First-principles data

With r²SCAN+rVV10, we obtain for MoCl5 adsorbed on a full inhibitor layer of phenylphosphonic acid (bound by PhPO3H2 + OH* → PC6H6O3* + H2O; 3.4 per nm²), less one molecule per cell, on amorphous SiO2 with 4.1 OH per 100 Å² of surface (1.45 nm² cell) (remark: one patch of a glass that a learned potential made; the slab has a lower form) a closest Cl···H contact, Cl of the molecule to H of the surface of 2.47 Å, a minimum Mo(molecule)–O(inhibitor) distance of 2.06 Å, a height of the precursor Mo atom above the topmost heavy atom of the undisturbed layer of -1.1 Å and a net Bader charge of the adsorbed molecule of -0.15 e.